Calculated properties

Compound; Symmetry; Functional; Volume [Å³/atom]
Co2F6Rb; F-43m; HSE06; 14.2
LiMoCl4; P2/c; r2SCAN+rVV10; 21.5
GeAsF7; R3m; rev-vdW-DF2; 18.5
Ba2O6Rb2; I213; r²SCAN; 17.9